SnSiS2Se2 (Pm), neutral S vacancy (next to 1 Si and 2 Sn), 24-atom cell; PBE+D3; calculated widest gap near the Fermi level: 0.395 eV; calculated gap between filled and empty levels: 0.395 eV
AuAg2 (P-3m1); LDA+SOC (remark: doubtful); density of states within about 0.4 eV of the Fermi level: 0.280 states/eV per atom
Cu2TeSe (P3m1); PBE+D3(BJ); density of states within about 0.4 eV of the Fermi level: 0.342 states/eV per atom
TiHf2NbC4 (P-1); DFT (r2SCAN); lattice constant a: 3.200 Å; lattice constant b: 5.540 Å; lattice constant c: 5.543 Å
Sr2PdO3(010) (Immm), 6.0 Å film; hybrid DFT (HSE06); electron affinity: 3.50 eV
Si4CGe3 (Pm), S on the C site (site 2 of 2), 1 in 4; DFT (r2SCAN) (remark: doubtful: it includes the strain energy of another functional's geometry); substitution energy: -1.19 eV
GaAlP2 (P3m1), (11-20) surface, 7.7 Å film; PET-MAD-S 1.6 (machine-learned potential); surface energy: 0.85 J/m²
CdAs(010) (Pbca), 3.9 Å film; HSE06@PBE; calculated band gap: 1.42 eV
NbWS2Se2 (P3m1), neutral antisite Se on the W sublattice, 24-atom cell; optB88-vdW; density of states within about 0.4 eV of the Fermi level: 0.515 states/eV per atom
AgIn (P-6m2), (11-20) surface, 6.4 Å film; DFT (LDA); work function: 4.11 eV
CuPt-ordered In2PAs(11-20), 4.3 Å film; DFT-PBE; ionization potential: 5.24 eV
TaMo3N4, (10-10) slab, about 7 Å thick; DFT-PBEsol; work function: 4.63 eV